cubic RhAl in Pm-3m, no. 221, slip by 1/2[1-11] on the (110) plane by RPBE on r2SCAN geometries (remark: not checked against measurements) → generalised stacking fault energy at complete slip, with relaxation restricted to the normal direction 1131 mJ/m²